Compound  Case  Functional  Remark  Result
the reaction Ti(C6H6)(NH3)* → Ti(NH3)* + C6H6* on N/Ti-terminated TiN(100)  -  RPBE//rev-vdW-DF2  -  activation barrier from the adsorbed reactant 1.45 eV
COOH(ads) → CO₂(ads) + H(ads) on the Ir(211) surface  -  r2SCAN+rVV10//rev-vdW-DF2  the same calculation in rev-vdW-DF2 missed its lab check  activation barrier from the adsorbed reactant 1.09 eV
reaction RhCp(CO)2* → Rh(CO)2* + (Cp)* on Rh(111) precovered with 5.7 NH per nm²  slab area 1.57 × 10⁻¹⁴ cm² per cell  rev-vdW-DF2  this method missed its lab check on clean surfaces' barriers; the barrier may be too high, as the path starts above the reactants' lowest state; DFT didn't follow the whole path  activation barrier from the adsorbed reactant 1.05 eV; energy of the transition state relative to the gas-phase reactant -1.40 eV
surface dissociation step CH₂CCH* + * → CHCCH* + H* on Ni/Si-terminated NiSi(111)  -  optB88-vdW//rev-vdW-DF2  the same calculation in rev-vdW-DF2 missed its lab check  activation barrier from the adsorbed reactant 1.28 eV
the reaction SiH3F* → SiH3* + F* on Si-terminated C54-TiSi2(111)  -  RPBE//rev-vdW-DF2  the saddle has no imaginary mode on a rigid slab  activation barrier from the adsorbed reactant 0.54 eV; energy of the transition state relative to the gas-phase reactant 0.63 eV
dissociation step *CHCHCHCHC → *CHCHCHC + *CH on the (0001) facet of Ru  -  r2SCAN+rVV10//rev-vdW-DF2  the same calculation in rev-vdW-DF2 missed its lab check  activation barrier from the adsorbed reactant 1.23 eV
splitting of surface-bound BOC(CH₃)(CHC(CH₃)(O)) into surface-bound acac and one B adatom on the (111) face of Cu  acac: acetylacetonate  rev-vdW-DF2  this method missed its lab check  activation barrier from the adsorbed reactant 2.06 eV
the reaction SiHF* → SiF* + H* on Si-terminated tetragonal MoSi2(112)  -  RPBE//rev-vdW-DF2  the surface itself rearranges  activation barrier from the adsorbed reactant 0.70 eV
*CCN → *C2 + *N on Al₃Ti(110) (Al-terminated)  -  optB88-vdW//rev-vdW-DF2  the same calculation in rev-vdW-DF2 missed its lab check  activation barrier from the adsorbed reactant 1.42 eV
reaction AlCpI* → Al(Cp)* + I* on Al-terminated θ-CuAl2(001)  -  optB88-vdW//rev-vdW-DF2  the same calculation in rev-vdW-DF2 missed its lab check; the saddle has no imaginary mode on a rigid slab  activation barrier from the adsorbed reactant 0.31 eV
formation of iPr-amd* and SiCl₂* from SiCl₂N(C(CH₃)(NCH(CH₃)₂))(CH(CH₃)₂)* on the NiSi₂(111) surface terminated by Si atoms  iPr-amd: N,N'-diisopropylacetamidinate  rev-vdW-DF2  this method missed its lab check  activation barrier from the adsorbed reactant 0.88 eV
dissociation step *Mo(CH₂CHCH₂)₂ → *Mo(CH₂CHCH₂) + *CH₂CHCH₂ on the (110) facet of Mo  -  RPBE//rev-vdW-DF2  -  activation barrier from the adsorbed reactant 0.85 eV
*SiBrN(CH₃)₂ → *SiN(CH₃)₂ + *Br on Mo₃Si(110) (Si-terminated)  -  optB88-vdW//rev-vdW-DF2  the same calculation in rev-vdW-DF2 missed its lab check  activation barrier from the adsorbed reactant 0.42 eV
reaction CH* → C* + H* on Mo/N-terminated β-Mo2N(001)  -  r2SCAN+rVV10//rev-vdW-DF2  the same calculation in rev-vdW-DF2 missed its lab check  activation barrier from the adsorbed reactant 0.53 eV
Ta(NH₃)Br₂*-to-Ta(HBr)(NH₂)Br* step on an ε-TaN(10-11) slab terminated by N atoms  -  RPBE//rev-vdW-DF2  a lower path, on which other bonds change too, may exist; the barrier may be too low, as DFT didn't follow the whole path  activation barrier from the adsorbed reactant 1.93 eV
*AlClF₂ → *AlClF + *F on RuAl(100) (Al-terminated)  -  r2SCAN+rVV10//rev-vdW-DF2  the same calculation in rev-vdW-DF2 missed its lab check  activation barrier from the adsorbed reactant 1.36 eV; energy of the transition state relative to the gas-phase reactant -1.71 eV
the reaction Al(CH3CH(CH2)CH3)(N(CH3)2)* → Al(CH3CH(CH2)CH3)* + N(CH3)2* on Al/Sc-terminated Al3Sc(111)  -  r2SCAN+rVV10//rev-vdW-DF2  the same calculation in rev-vdW-DF2 missed its lab check  activation barrier from the adsorbed reactant 0.75 eV
the reaction CH3C* → CH2C* + H* on Al-terminated γ-TiAl(110)  -  rev-vdW-DF2  this method missed its lab check  activation barrier from the adsorbed reactant 0.86 eV
surface dissociation step CH₃CCCCH₃* + * → CH₃CCCCH₂* + H* on Co/Si-terminated CoSi₂(110)  -  r2SCAN+rVV10//rev-vdW-DF2  the same calculation in rev-vdW-DF2 missed its lab check  activation barrier from the adsorbed reactant 0.38 eV
the reaction cyclo[CH2CH2CH2CH2CH2CH2CH2CH]* → cyclo[CH2CH2CH2CH2CH2CH2CHCH]* + H* on Si-terminated IrSi(011) (axes b < a < c)  -  RPBE//rev-vdW-DF2  -  activation barrier from the adsorbed reactant 1.11 eV
surface dissociation step CH₃O* + * → CH₃* + O* on Al/Co-terminated CoAl(110)  -  RPBE//rev-vdW-DF2  -  activation barrier from the adsorbed reactant 1.45 eV
formation of SiI* and Me-amd* from SiIN(C(CH₃)(NCH₃))(CH₃)* on the Si-terminated (011) facet of RhSi in the MnP structure (indexed with b < a < c)  Me-amd: N,N'-dimethylacetamidinate  optB88-vdW//rev-vdW-DF2  the same calculation in rev-vdW-DF2 missed its lab check  activation barrier from the adsorbed reactant 0.64 eV
surface dissociation step Al(CH₃)F₂* + * → Al(CH₃)F* + F* on Al/Ir-terminated IrAl(110)  -  r2SCAN+rVV10//rev-vdW-DF2  the same calculation in rev-vdW-DF2 missed its lab check  activation barrier from the adsorbed reactant 0.80 eV; energy of the transition state relative to the gas-phase reactant -1.51 eV
the reaction CCO* → C2* + O* on Pt(111)  -  RPBE//rev-vdW-DF2  -  activation barrier from the adsorbed reactant 4.25 eV